DFT results

Formula & System & Functional & Remark & Result \\
\hline
clean CoSi$_{2}$(111) with the surface stacking sequence Si/Co/Si & Cl atom (bonded to Hf; one of 2 alike) of intact adsorbed HfCl4, coverage 0.91 per nm² & r2SCAN on r2SCAN+rVV10 geometries & at best metastable, as a reacted form is lower & Bader charge of Cl (ground state) -0.61 e; Bader charge of Cl (with the core hole, counting its charge) 0.04 e; adsorbate's gain of Bader electrons with the core hole (which overstates the charge transfer) 0.56; range of the initial-state Cl 2p3/2 shifts over the like atoms (highest less lowest) 0.31 eV \\
amorphous InGaZnO4 (cooled at 3 K/ps) & Ga atom (bonded to 4 O; 1.87 Å from the defect) at an O vacancy (charge +2; the missing O was bonded to 2 Ga and 1 Zn; nearest metals Ga at 1.9 Å, Ga at 2.0 Å, Zn at 2.7 Å, Zn at 2.8 Å and Zn at 3.2 Å) & r2SCAN meta-GGA & such values missed their lab check; a learned potential made the glass & quadrupole coupling C_Q of ⁷¹Ga 24.8 MHz; field-gradient asymmetry η 0.46 \\
otherwise clean GaN(11-20) & reaction OH* → O* + H* (decomposition of an adsorbed fragment; the group's H moves to a surface N atom that is three or more bonds from its site, and its O atom bonds to a surface Ga atom that is two bonds from its site) at two bonded surface atoms (Ga-OH and N-H), 1.14 nm² cell & transition-state theory on HSE06-D3(BJ)//r2SCAN+rVV10 & r2SCAN+rVV10 missed its lab check on barriers & log10 of the rate constant of crossing the barrier in s⁻¹ (from the start of the path, 700 °C) 5.3; log10 of the rate constant of crossing the barrier in s⁻¹ (from the start of the path, 900 °C) 6.5; log10 of the rate constant of crossing the barrier in s⁻¹ (from the start of the path, 1100 °C) 7.4 \\
AlN & carbon interstitial (C$_{i}$), net spin 2 μB at charge 0 and 1 μB at charge -1, in a metastable form at charge 0 & HSE06 hybrid DFT & the spin is unsure; such values missed their lab check & emission width at 0 K (electron capture at charge 0) 0.59 eV; emission width at 0 K (hole capture at charge -1) 0.57 eV \\